First-principles data

Ti<sub>32</sub>N<sub>31</sub> (Pm-3m), spin polarisation off; r2SCAN; formation energy per atom: -1.93 eV/atom
TaVO5 (C2/c); r2SCAN+U; formation energy per atom: -2.76 eV/atom
Li<sub>2</sub>IrIn (F-43m); r2SCAN; formation energy per atom: -0.32 eV/atom
NaPtCu (Imma); r2SCAN; formation energy per atom: -0.26 eV/atom
ZrGe2 (Cmcm); r2SCAN+rVV10; formation energy per atom: -0.66 eV/atom
Sr16HfGe7O32 (P1), no spin; r2SCANh; formation energy per atom: -2.81 eV/atom
Sr<sub>3</sub>Fe<sub>2</sub>O<sub>5</sub> (Immm); HSE06; formation energy per atom: -2.34 eV/atom
Nb18Ga11Sn (C2); r2SCAN; formation energy per atom: -0.41 eV/atom
Ho<sub>4</sub>In<sub>3</sub> (R-3); r2SCAN+rVV10; formation energy per atom: -0.54 eV/atom
ZnGeTeO<sub>6</sub> (P321); HSE06; formation energy per atom: -1.32 eV/atom
Na<sub>7</sub>Ti<sub>16</sub>O<sub>32</sub> (Pm); r2SCAN; formation energy per atom: -3.06 eV/atom
Ba<sub>2</sub>Y<sub>2</sub>Zn<sub>8</sub>O<sub>13</sub> (Cm); r2SCAN; formation energy per atom: -2.24 eV/atom
M'-dysprosium tantalate; r2SCAN; formation energy per atom: -3.58 eV/atom
LaZn<sub>2</sub>PN<sub>4</sub> (I-42m); HSE06; formation energy per atom: -0.77 eV/atom
HoMoB4 (Pbam); r2SCAN+rVV10; formation energy per atom: -0.72 eV/atom
Ni<sub>2</sub>ScSbO<sub>6</sub> (R3); r2SCAN+U+rVV10; formation energy per atom: -2.09 eV/atom